Q: What does r2SCAN give for Y2Ti2O7 (P21)?
A: The largest e_33 over all crystal orientations is 1.53 C m⁻², the maximum longitudinal piezoelectric coefficient d_33 is 5.5 pC/N, the maximum longitudinal piezoelectric voltage coefficient is 20.2 mV m/N, the maximum shear-mode piezoelectric charge coefficient is 5.6 pC/N, the hydrostatic piezoelectric coefficient d_h is 4.9 pC/N and the maximum thickness-extensional electromechanical coupling k_t² is 2.8 %.

Task: estimate the PBEsol result for BiGaO3 (R3c).
Answer: largest e_33 over all crystal orientations 4.31 C m⁻², maximum longitudinal piezoelectric coefficient d_33 68.2 pC/N, maximum longitudinal piezoelectric voltage coefficient 106.8 mV m/N, maximum shear-mode piezoelectric charge coefficient 131.0 pC/N, hydrostatic piezoelectric coefficient d_h 23.4 pC/N and maximum thickness-extensional electromechanical coupling k_t² 27.8 %

Task: estimate the r²SCAN+U result for KFeO2 (Pna21).
Answer: largest e_33 over all crystal orientations 0.35 C m⁻², maximum longitudinal piezoelectric coefficient d_33 11.2 pC/N, maximum shear-mode piezoelectric charge coefficient 20.2 pC/N, hydrostatic piezoelectric coefficient d_h 4.1 pC/N, lowest eigenvalue of the piezoelectric strain tensor d_3jk (field along polar axis 3) -11.2 pC/N and maximum e31,f 0.58 C m⁻²

Q: What does r²SCAN+U+rVV10 give for CsK3Fe4Si4O16 (P21)?
A: The largest e_33 over all crystal orientations is 1.97 C m⁻².

Q: What does r²SCAN+U give for Bi2FeScO6 (Pc)?
A: The largest e_33 over all crystal orientations is 5.15 C m⁻², the maximum longitudinal piezoelectric coefficient d_33 is 99.3 pC/N, the maximum shear-mode piezoelectric charge coefficient is 179.3 pC/N, the hydrostatic piezoelectric coefficient d_h is 35.7 pC/N and the maximum e31,f is 5.66 C m⁻².

Q: What does PBEsol give for Rb3KBa4Ti4Nb4O24 (R3m)?
A: The largest e_33 over all crystal orientations is 7.42 C m⁻², the maximum longitudinal piezoelectric voltage coefficient is 115.0 mV m/N, the hydrostatic piezoelectric coefficient d_h is 26.4 pC/N, the maximum thickness-extensional electromechanical coupling k_t² is 51.4 %, the lowest eigenvalue of the piezoelectric strain tensor d_3jk (field along polar axis 3) is 6.5 pC/N and the highest piezoelectric coupling k² for thickness-shear vibration is 89.2 %.

Task: estimate the r²SCAN+U result for Li6Mg3CrGe2O12 (P1).
Answer: largest e_33 over all crystal orientations 1.15 C m⁻², maximum longitudinal piezoelectric coefficient d_33 15.2 pC/N, maximum shear-mode piezoelectric charge coefficient 18.5 pC/N, hydrostatic piezoelectric coefficient d_h 2.9 pC/N and maximum e31,f 0.99 C m⁻²